r2SCAN meta-GGA gives monoclinic V₂TiBi₆O₁₆ (space group No. 5) an electron density of states mass of 2.0 m_e, an effective density of conduction states at 300 K of 6.9e+19 per cm³, a distance to the next conduction band of 0.44 eV, a hole mass of 5.2 m_e, a hole density of states mass of 7.8 m_e and an effective density of valence states at 300 K of 5.5e+20 per cm³.

r2SCAN meta-GGA gives tetragonal ZnAg₂ (space group No. 139) a wavelength (dip in reflectance) of 420 nm and a reflectance (dip in reflectance) of 42 %.